Crystal  Space group  System  Method  Remark  Result
lead selenide (PbSe)  -  atomically thin sheet, uniaxial strain of +1% in the sheet plane, transverse to the shortest primitive vector  r2SCAN  -  conduction-band effective mass 0.14 m_0
orthorhombic B3PAs2  Imm2, No. 44  (100) biaxial strain, ε = +0.8%  GFN1-xTB (tight binding)  -  theoretical smallest valence-to-conduction band gap at the same k-point 2.346 eV
trigonal Hf4S2Se3Te3  P3m1, No. 156  -  r2SCAN+rVV10  doubtful: the gap is so narrow that the bands may be crossed or inverted  theoretical Eg 0.0 eV
orthorhombic Cs2Ba2Cl3Br3  Pmm2, No. 25  lattice fixed to that of Cs2Pb2Cl3Br3  MS2  -  conduction-band effective mass 0.45 m_0
monoclinic Ta2NbAsO10  Pm, No. 6  -  PBE  -  volume 14 Å³ per atom
monoclinic Ga4SbP3As2  Cm, No. 8  lattice fixed to that of Ga4AlP3As2  PBEsol  -  theoretical Eg 0.0 eV
monoclinic HfSi3O8  C2, No. 5  +0.8% uniaxial strain parallel to [001]  PBE  -  longest Hf bond length in the first coordination shell 1.943 Å; mean strain normal to the load axis -0.053 %
hexagonal W2TaReS8  P-6m2, No. 187  +2% uniaxial strain parallel to [11-20]  PBE+D3(BJ)  -  lattice parameter c 23.84 Å; calculated density 7.660 g/cm³; mean NN distance 2.410 Å; minimum distance from W to its nearest neighbors 2.409 Å; longest W bond length in the first coordination shell 2.431 Å; mean strain normal to the load axis -0.429 %